First-principles data

Task: estimate the MACE-MPA-0 (machine-learned potential) result for a BaRu2O6(11-20) slab in #162 (7.9 Å film).
Answer: γ_surf 0.57 J/m2

Task: estimate the SOGGA result for a neutral vacancy on the Pt sublattice (site 4 of 5) in Pt5S4Se5Te in #156 (45-atom cell).
Answer: DOS within ~0.4 eV of EF 0.331 states/eV per atom

Task: estimate the r²SCAN result for the (100) surface of Hf2WIrO8 in Cmm2 (10.2 Å film).
Answer: γ_surf 1.86 J/m2

Task: estimate the PET-OMat-S (machine-learned potential) result for Cd6Se4TeS in #21.
Answer: shear modulus (VRH average) 14.79 GPa, E_VRH 39.91 GPa, maximum phonon frequency at Γ (simulation cell) 243.0 1/cm, enthalpy of mixing ΔH_mix from the I-4m2 end members Cd3Se2Te and Cd3Se2S 1.842 meV/atom, Poisson's ratio (Voigt–Reuss–Hill average) 0.349 and vL (polycrystal) 3.485 km s⁻¹

Task: estimate the r²SCAN result for CrAl in #62 (remark: doubtful: the run may have ended in a false, metastable or unconverged electronic or spin state).
Answer: largest atomic spin magnetic moment 0.003 μB

Task: estimate the r2SCAN+rVV10 result for Hf3MnN in #63.
Answer: V/N 15.4 Å³/atom

Task: estimate the PBEsol result for a Rb4KH5(11-20) slab in #166 (4.1 Å film).
Answer: ionisation energy 3.30 eV

Q: What does rVV10 give for Bi substituting for Se (next to 3 Hf) in Hf3ZrS4Se4 in P2/m (1 in 8)?
A: The computed energy gap between occupied and unoccupied states is 0.000 eV.